| formula | symmetry | case | theory | remark | formation energy [eV] |
|---|---|---|---|---|---|
| ordered GaAs₀.₈Sb₀.₂ | I4̄m2, #119 | neutral Ga-on-As antisite (site 2 of 2), 30-atom cell, from the pure elements | LDA | doubtful: it includes the strain energy of another functional's geometry | 1.70 |